Simulation summary

DFT-PBEsol gives Al4As4InP (R3m) (uniaxial strain ∥ [0001]: +0.75%) (remark: doubtful) a mean electronic relative permittivity of 10.06 and a long-wavelength refractive index (mean over directions) of 3.172.

DFT-r2SCAN predicts that Ba2SrCaTe4 (I4/mmm) has a mean electronic relative permittivity of 5.472, a long-wavelength refractive index (mean over directions) of 2.339 and a birefringence (extraordinary less ordinary index) of 0.000.

DFT-r2SCAN gives Lu2O2Te (P-3m1) (in the Lu2O2Se lattice) (remark: doubtful) a mean electronic relative permittivity of 6.337 and a long-wavelength refractive index (mean over directions) of 2.517.

DFT-r2SCAN predicts that As8Ca5 (C2/m) (remark: doubtful) has a mean electronic relative permittivity of 10.59 and a long-wavelength refractive index (mean over directions) of 3.255.

DFT-r2SCAN predicts that Cl6CsFr2I3 (C2/m) has a mean electronic relative permittivity of 3.234 and a long-wavelength refractive index (mean over directions) of 1.798.

DFT-PBEsol predicts that Fr2Cs3HBr4 (Cm) has a mean electronic relative permittivity of 2.798 and a long-wavelength refractive index (mean over directions) of 1.673.

r2SCAN+D3(BJ)-ATM predicts that Ca2In4O7S (R3m) has a mean electronic relative permittivity of 4.115 and a long-wavelength refractive index (mean over directions) of 2.029.

DFT (LDA) predicts that Sc2TiSnO7 (Cm) has a mean electronic relative permittivity of 4.186 and a long-wavelength refractive index (mean over directions) of 2.046.

DFT-PBEsol predicts that In2O9Y4 (Cm) has a mean electronic relative permittivity of 4.800 and a long-wavelength refractive index (mean over directions) of 2.191.

DFT-PBEsol gives In2AlGaSe4 (P1) (+1.6% biaxial strain in the (001) plane, other dimensions held) (remark: doubtful) a mean electronic relative permittivity of 11.12 and a long-wavelength refractive index (mean over directions) of 3.335.

DFT-PBEsol predicts that Ba6S8Zr (Fm-3m) has a mean electronic relative permittivity of 5.009, a long-wavelength refractive index (mean over directions) of 2.238 and a birefringence (extraordinary less ordinary index) of 0.000.

DFT-r2SCAN predicts that AgCsSi2 (P4_2/mmc) (remark: doubtful) has a mean electronic relative permittivity of 5.072 and a long-wavelength refractive index (mean over directions) of 2.252.

DFT-PBEsol gives Cl5GaK2 (I4mm) a mean electronic relative permittivity of 2.683, a long-wavelength refractive index (mean over directions) of 1.638 and a birefringence (extraordinary less ordinary index) of -0.066.

DFT (LDA) predicts that Sr2TiPbO6 (Fm-3m) (on the lattice of Ba2TiPbO6) has a mean electronic relative permittivity of 5.873, a long-wavelength refractive index (mean over directions) of 2.423 and a birefringence (extraordinary less ordinary index) of 0.000.

DFT-r2SCAN gives GaI5K4 (I4) a mean electronic relative permittivity of 3.226, a long-wavelength refractive index (mean over directions) of 1.796 and a birefringence (extraordinary less ordinary index) of 0.009.

DFT-PBEsol gives AcLuS3 (Cmcm) (remark: doubtful) a mean electronic relative permittivity of 7.212 and a long-wavelength refractive index (mean over directions) of 2.686.

r2SCAN+D3(BJ)-ATM gives KBrF (I4/mmm) a mean electronic relative permittivity of 2.711, a long-wavelength refractive index (mean over directions) of 1.647 and a birefringence (extraordinary less ordinary index) of 0.410.

DFT-r2SCAN predicts that AgAlSeSiTe3 (P1) has a mean electronic relative permittivity of 7.871 and a long-wavelength refractive index (mean over directions) of 2.806.

DFT-PBEsol gives AgAsN2 (I-42d) (remark: doubtful) a mean electronic relative permittivity of 8.409 and a long-wavelength refractive index (mean over directions) of 2.900.

EV93 predicts that O3PbSr (C2/m) has a mean electronic relative permittivity of 4.675 and a long-wavelength refractive index (mean over directions) of 2.162.

DFT-r2SCAN gives C2O4RbS2Sc (P-1) a mean electronic relative permittivity of 3.237 and a long-wavelength refractive index (mean over directions) of 1.799.

DFT-PBEsol gives ordered KSe0.75S0.25 (P3m1) (remark: doubtful) a mean electronic relative permittivity of 4.133 and a long-wavelength refractive index (mean over directions) of 2.033.

EV93 predicts that As2CsCu3K2 (R-3m) (pressurized to 8 GPa) (remark: doubtful) has a mean electronic relative permittivity of 9.463 and a long-wavelength refractive index (mean over directions) of 3.076.

DFT-PBEsol gives ordered Zn0.75Cd0.25S (P-43m) a mean electronic relative permittivity of 6.188, a long-wavelength refractive index (mean over directions) of 2.488 and a birefringence (extraordinary less ordinary index) of 0.000.

DFT-PBEsol gives AlB2Ga2P5 (R3m) (remark: doubtful) a mean electronic relative permittivity of 10.27 and a long-wavelength refractive index (mean over directions) of 3.204.

DFT-r2SCAN predicts that SrYAuSTe2 (Cmcm) (on the lattice of SrLaAuSTe2) (remark: doubtful) has a mean electronic relative permittivity of 8.138 and a long-wavelength refractive index (mean over directions) of 2.853.

DFT-PBEsol predicts that Bi2CsRbSr2 (P4mm) (remark: doubtful) has a mean electronic relative permittivity of 7.148, a mean lattice thermal conductivity at 300 K of 0.536 W/(m K), a lattice thermal conductivity across the c axis at 300 K of 0.628 W/(m K), a lattice thermal conductivity along the c axis at 300 K of 0.352 W/(m K), a mean lattice thermal conductivity at 300 K with a single isotope of each element of 0.537 W/(m K) and a long-wavelength refractive index (mean over directions) of 2.674.

r2SCAN+D4 predicts that Al3GaP3Sb (Pmm2) (remark: doubtful) has a mean electronic relative permittivity of 8.712 and a long-wavelength refractive index (mean over directions) of 2.952.

GAM gives AgCs5O2Te (P4/mmm) (remark: doubtful) a mean electronic relative permittivity of 3.727 and a long-wavelength refractive index (mean over directions) of 1.931.

DFT-PBEsol predicts that ordered Hf0.75Zr0.25O2 (P1) has a mean electronic relative permittivity of 5.230 and a long-wavelength refractive index (mean over directions) of 2.287.

N12 predicts that BeCd4S5 (I-4) (pressurized to 1 GPa) has a mean electronic relative permittivity of 5.657, a long-wavelength refractive index (mean over directions) of 2.378 and a birefringence (extraordinary less ordinary index) of 0.010.

HLE16 predicts that AsCl4Rb (C2) has a mean electronic relative permittivity of 2.507 and a long-wavelength refractive index (mean over directions) of 1.583.